Compound; Symmetry; Case; Theory; Remark; Result
Ba2Pd2TeSeO12; C2; same cell size and shape as Ca2Pd2TeSeO12; HSE03; -; theoretical energy gap 3.1 eV
SnTeSe4; C2/m; -; MS2; -; reciprocal of the direction-averaged inverse hole effective mass 0.432 mₑ
Hf2NbMo3; R-3m; -; DFT-HSE06; -; formation enthalpy -0.1 eV/atom
Rh2Cu7; Fmmm; on the lattice of Rh2Pt7; DFT-r2SCAN; -; near-Fermi-level density of states (DOS, window half-width ≈ 0.2 eV) 0.825 states/eV per atom
Sc2STe2; R-3m; (0001)-plane biaxial strain: -1.6%; r2SCAN+rVV10; -; "near-Fermi-level density of states (DOS, window half-width ≈ 0.2 eV) 0.101 states/eV per atom; energy relative to the unstrained structure 4.811 meV per atom; average in-plane stress (σ_xx + σ_yy)/2 (tensile > 0) -1.709 GPa"
FeIr4; C2/m; -3% biaxial strain in (001), no Poisson relaxation; DFT-HSE06; -; "near-Fermi-level density of states (DOS, window half-width ≈ 0.4 eV) 0.481 states/eV per atom; largest local spin magnetic moment μ_spin 3.423 μ_B"
Pb3CdSSe3; Imm2; -; rVV10; -; reciprocal of the direction-averaged inverse hole effective mass 0.236 mₑ
Li2GeO3; Cmc21; same cell size and shape as Li2SiO3; DFT-r2SCAN; -; "average nearest-neighbor distance 1.772 Å; mean bond length between the Ge site and its 4 nearest neighbours 1.757 Å"
In5SbS4Te5; P3m1; -; rev-vdW-DF2; -; near-Fermi-level density of states (DOS, window half-width ≈ 0.4 eV) 0.259 states/eV per atom
W2RuCo3; R-3m; same cell size and shape as Nb2RuCo3; SCAN; -; magnetic moment 0.9 μB per atom
W2Pt4CuNi; P4/nmm; -; BEEF-vdW; -; near-Fermi-level density of states (DOS, window half-width ≈ 0.4 eV) 0.690 states/eV per atom
NiCdF6; R-3; -1% uniaxial strain along [0001]; DFT-r2SCAN; doubtful; reciprocal of the direction-averaged inverse hole effective mass 4.288 mₑ